Computed values

HSE06 on r2SCAN geometries run on amorphous InGaZnO4 of low density (5.53 g/cm³), O atom (bonded to 1 In, 1 Ga and 2 Zn at 2.00 to 2.15 Å), defect-free, quenched sample 5 (remark: such values missed their lab check; a learned potential made the glass) finished: ¹⁷O quadrupolar coupling constant C_Q = 2.63 MHz